Computed values

Crystal & Method & Remark & Energy of the segregated solute minus that at its most stable site in bulk Cu [eV] \\
\hline
H diffusion along the Σ3 (111)[1-10] symmetric tilt grain boundary in fcc Cu & DFT-PBEsol & the same calculation in r2SCAN missed its lab check & -0.01 \\